Crystal  Space group  Method  Remark  Formation energy per atom [eV per atom]
Be<sub>2</sub>Cd<sub>3</sub>Se<sub>4</sub>Te  R3m  LDA  doubtful: it includes the strain energy of another functional's geometry  -0.44
AlMn<sub>5</sub>Pb<sub>2</sub>  I4/mmm  HSE06  doubtful: it relaxed to a cell whose proportions differ from the given one's by over 8%  0.15